Calculated properties

At the PBEsol level, LaO<sub>6</sub>Y<sub>3</sub> (R32) (ordered R3 structure with 38% unlike-atom pairs) shows an energy relative to the R3 ordering with 50% unlike pairs of 3.780 meV per atom. At the MACE-MPA-0 (machine-learned potential) level, ordered In<sub>0.5</sub>Al<sub>1.5</sub>O<sub>3</sub> (R-3) (ordered R-3 structure with 12% unlike-atom pairs) shows an energy relative to the R3 ordering with 50% unlike pairs of 4.623 meV per atom.